Simulation summary

PBE+D3(BJ) predicts that 4H-tin disulfide (+1.6% biaxial strain in (0001), no Poisson relaxation) has an energy relative to the unstrained structure of 5.478 meV per atom and an average in-plane stress (tensile positive) of 2.336 GPa.
PET-OMat-S (machine-learned potential) gives ordered BaHf₀.₂₅Zr₀.₂₅Ti₀.₅O₃ (I4/mmm, tetragonal) ((001)-plane biaxial strain: +1%) an energy relative to the unstrained structure of 2.751 meV per atom and an average in-plane stress (tensile positive) of 3.058 GPa.
GGA-PBEsol gives kalsilite (KAlSiO₄) (P6₃, hexagonal) ((11-20)-plane biaxial strain: -3%) an energy relative to the unstrained structure of 13.79 meV per atom and an average in-plane stress (tensile positive) of -4.925 GPa.
PET-OMat-S (machine-learned potential) predicts that InAl₂N₃ (Cmc2₁, orthorhombic) ((001)-plane biaxial strain: +2%) has an energy relative to the unstrained structure of 10.83 meV per atom and an average in-plane stress (tensile positive) of 6.835 GPa.
SevenNet-l3i5 (machine-learned potential) predicts that Co₂HfGa₂ (I4/mmm, tetragonal) (uniaxial strain ε = +2% along [001]) has an energy relative to the unstrained structure of 0.990 meV per atom and a tension-positive uniaxial stress of 1.143 GPa.
rigid-ion Morse (force field) gives Sr₂ZrSnO₆ (I4/m, tetragonal) (+2.25% biaxial strain in (001), no Poisson relaxation) an energy relative to the unstrained structure of 14.15 meV per atom and an average in-plane stress (tensile positive) of 6.924 GPa.
PET-OMAD-S (machine-learned potential) gives Cs₂PbSnI₆ (P4/m, tetragonal) (-3% biaxial strain in (001), no Poisson relaxation) an energy relative to the unstrained structure of 10.44 meV per atom and an average in-plane stress (tensile positive) of -1.331 GPa.
EAM (force field) predicts that CoAg₂Cu (Ama2, orthorhombic) (uniaxial strain ε = -1% along [010]) has an energy relative to the unstrained structure of 0.488 meV per atom and a tension-positive uniaxial stress of -1.073 GPa.